Simulation summary

BiZnSrH (space group P3m1, trigonal) by HSE06 hybrid DFT -> heat of formation -0.59 eV/atom
MoO3 (space group P-1) by r2SCAN+rVV10 -> heat of formation -2.06 eV/atom; vs lab value: MoO3 (MoO3 type, Pnma): formation enthalpy -745.6 kJ/mol (298 K)